Calculated properties

With PBEsol, we obtain for the orthorhombic AuSnSb2 (100) surface (Cmmm) (5.9 Å thick) a vacuum work function of 3.69 eV.
With v2-sregTM, we obtain for rhombohedral SrAu6Ge (R-3m) a density of states within about 0.2 eV of the Fermi energy of 0.328 states/eV per atom.
With HSE06, we obtain for a neutral O vacancy (V_{O}) (site 1 of 3) in monoclinic Ca2AlNbO6 (P21/c) (supercell size: 40 atoms) a computed width of the largest electronic gap close to E_F of 3.594 eV and a computed gap between the highest occupied and lowest unoccupied levels of 1.335 eV.
Calculations on the orthorhombic ZrCoSi (010) surface (Pnma) (5.7 Å thick) with LDA yield a computed band gap E_g of 0.00 eV.